According to r²SCAN+rVV10, the reaction MoOCl4 → MoOCl3* + Cl* at a full inhibitor layer of butanethiol (bound by BuSH → C4H9* + S* + ½ H2; 2.7 per nm²) on W (110), bare (slab cell with a surface area of 1.48 nm²) (remark: not checked against measurements; an unconfirmed saddle; the inhibitors move aside, over an unknown barrier) has an apparent activation energy relative to the separated reactants of -1.92 eV and a transition-state energy relative to the adsorbed state of 0.39 eV.
At the HSE06-D3(BJ)//r²SCAN+rVV10 level, the reaction [C2HN3]H* + RuO4 → [C2HN3]ORuO2(OH)* at a full inhibitor layer of 1,2,4-triazole (bound by triazole + OH* → C2H2N3* + H2O; 3.4 per nm²), less one molecule per cell, on amorphous SiO2 with 4.1 OH per nm² (1.45 nm² cell) (remark: not checked against measurements; from a constrained structure, not a true saddle; one patch of a glass that a learned potential made; the slab has a lower form) shows an apparent activation energy relative to the separated reactants of 0.34 eV and a transition-state energy relative to the adsorbed state of 0.89 eV.
According to r²SCAN+rVV10, the reaction C2H3O2* + NH3 → AcOH + NH2* at a full inhibitor layer of acetic acid (bound by AcOH → C2H3O2* + ½ H2; 7.6 per nm²) on Ru (0001), bare (slab cell with a surface area of 1.57 nm²) (remark: this method missed its lab check on layers' densities and losses) has an apparent activation energy relative to the separated reactants of 0.85 eV, an energy change of reaction from isolated reactants to adsorbed products of 0.72 eV, a reaction energy including product desorption, relative to the separated reactants of 1.33 eV and an energy of desorption of the volatile product of 0.61 eV.